Calculated properties

[Boltzmann equation in r²SCAN] Ca3(BO3)2 in R-3c: ratio of coherence conductivity κ_c to total lattice thermal conductivity κ_L at room temperature (BTE with the r2SCAN functional) = 37.88 %, lattice thermal conductivity anisotropy κ_max/κ_min at room temperature (r2SCAN) = 1.07, smallest principal value of the lattice thermal conductivity tensor at room temperature calculated with the r²SCAN functional = 1.98 W/m·K, mean relative phonon linewidth at room temperature (r2SCAN) = 4.0 %, directionally averaged lattice thermal conductivity κ_L at room temperature from the r2SCAN phonon BTE = 2.07 W/m·K
[r²SCAN+rVV10] Sn2Th in Cmcm: magnetization M = 0.00 μ_B/atom